Calculated properties

Crystal & Symmetry & Case & Functional & Result \\
\hline
ordered VW$_{0.5}$Mo$_{0.5}$Te$_4$ & P3m1, #156 & Ta-for-Mo substitution, substitution level 1/4 & PBEsol+DMFT & largest lasting moment of a d shell in the paramagnet 0.801 μB; largest instantaneous moment of a d shell 2.018 μB \\
RhPt$_4$ & - & (110) film, around 9 Å thick, {210} surface in the parent cubic setting, substitutional Co on the outermost Pt sites & PBEsol+DMFT & largest lasting moment of a d shell in the paramagnet 1.833 μB; largest instantaneous moment of a d shell 2.022 μB; mass enhancement of the quasiparticles 4.311 \\
ordered NaNbSe$_{1.5}$S$_{0.5}$ & P3m1, #156 & neutral S monovacancy, 32 atoms per supercell & PBEsol+DMFT & largest lasting moment of a d shell in the paramagnet 0.061 μB; largest instantaneous moment of a d shell 1.719 μB \\
HfNiGe$_2$ & P2$_1$/m, #11 & - & PBEsol+DMFT & largest lasting moment of a d shell in the paramagnet 0.000 μB; largest instantaneous moment of a d shell 0.961 μB; mass enhancement of the quasiparticles 1.050 \\
La$_3$V$_2$N$_6$ & I4/mmm, #139 & (101)-oriented surface, film 7.6 angstroms in thickness & PBEsol+DMFT & largest lasting moment of a d shell in the paramagnet 0.242 μB; largest instantaneous moment of a d shell 1.615 μB; mass enhancement of the quasiparticles 1.204 \\
MgYNi2Ga2 & P-3m1 & (10-10) surface, 3.6 Å film & PBEsol+DMFT & largest lasting moment of a d shell in the paramagnet 0.069 μB; largest instantaneous moment of a d shell 0.950 μB; mass enhancement of the quasiparticles 1.172 \\
ZrPdSb & Pnma, #62 & - & PBEsol+DMFT & largest lasting moment of a d shell in the paramagnet 0.000 μB; largest instantaneous moment of a d shell 0.705 μB; mass enhancement of the quasiparticles 1.005 \\
Co$_5$Ag$_2$Cu & P3m1, #156 & Au-for-Ag substitution (next to 6 Ag and 6 Co), 25% Au doping & PBEsol+DMFT & largest lasting moment of a d shell in the paramagnet 1.442 μB; largest instantaneous moment of a d shell 1.812 μB \\
Fe$_2$Al$_3$Si & Fd$\bar{3}$m, #227 & Sn-for-Fe substitution, substitution level 1/8 & PBEsol+DMFT & largest lasting moment of a d shell in the paramagnet 0.209 μB; largest instantaneous moment of a d shell 1.652 μB \\
HfCrN & P4/nmm, #129 & (100)-oriented surface, film 6.2 angstroms in thickness & PBEsol+DMFT & largest lasting moment of a d shell in the paramagnet 0.723 μB; largest instantaneous moment of a d shell 2.235 μB; mass enhancement of the quasiparticles 1.368 \\
Nb$_5$WMn$_4$ & P4/mmm, #123 & - & PBEsol+DMFT & largest lasting moment of a d shell in the paramagnet 0.217 μB; largest instantaneous moment of a d shell 1.897 μB; mass enhancement of the quasiparticles 1.232 \\
NiS2 & - & sheet & PBEsol+DMFT & largest lasting moment of a d shell in the paramagnet 0.019 μB; largest instantaneous moment of a d shell 0.954 μB \\
Zr$_6$AlCrO$_2$ & Amm2, #38 & - & PBEsol+DMFT & largest lasting moment of a d shell in the paramagnet 0.738 μB; largest instantaneous moment of a d shell 2.254 μB; mass enhancement of the quasiparticles 1.175 \\
Co$_2$CuSi$_2$ & P4/mbm, #127 & Ga-for-Si substitution, substitution level 1/12 & PBEsol+DMFT & largest lasting moment of a d shell in the paramagnet 0.083 μB; largest instantaneous moment of a d shell 1.308 μB \\
CoPdZn$_2$ & P4/mmm, #123 & (110)-oriented surface, film 4.1 angstroms in thickness & PBEsol+DMFT & largest lasting moment of a d shell in the paramagnet 1.097 μB; largest instantaneous moment of a d shell 1.616 μB; mass enhancement of the quasiparticles 3.436 \\
TaMnRuGa & F-43m & - & PBEsol+DMFT & largest lasting moment of a d shell in the paramagnet 1.036 μB; largest instantaneous moment of a d shell 2.122 μB; mass enhancement of the quasiparticles 1.786 \\